First-principles data

Q: What does a mean-field microkinetic model on optB88-vdW//rev-vdW-DF2 (worse than guessing on published processes) give for thermal ALD of RuSi on Ru/Si-terminated CsCl-type RuSi(110) from Ru(chd)(CO)3, then SiH2Cl2 (doses: 10 Pa for 2 s then 100 Pa for 10 s, with 5 s purges, chd: 1,3-cyclohexadiene) (remark: this model missed its lab check; growth from the precursor alone may be false; the model has no sink for the precursor's carbon, so any that stays limits growth; some by-products' volatility is assumed; no growth of RuSi, with solid SiC favoured; that may be false, as this functional puts deposition too far uphill)?
A: The net Ru atom uptake per ALD cycle at 200 °C is 0.00 atoms/nm², the net Si atom uptake per ALD cycle at 200 °C is 0.00 atoms/nm², the net Ru atom uptake per ALD cycle at 300 °C is 0.058 atoms/nm² and the net Si atom uptake per ALD cycle at 300 °C is 0.087 atoms/nm².

Task: estimate the a mean-field microkinetic model on r2SCAN+rVV10//rev-vdW-DF2 (worse than guessing on published processes) result for thermal Ru ALD on Ru(10-15) using (ethylbenzene)(1,3-butadiene)Ru(0) and O2 (doses: 10 Pa for 2 s then 100 Pa for 10 s, with 5 s purges, PhEt: ethylbenzene) (remark: this model missed its lab check; every site acts as a step edge in the model; the precursor already loosens a ligand as it lands; the model has no sink for the precursor's carbon, so any that stays limits growth; saturation is unsure, as dense layers rebuild the surface; unlimited, CVD-like growth from an endless supply of gas).
Answer: net Ru atom uptake per ALD cycle at 400 °C 83 atoms/nm²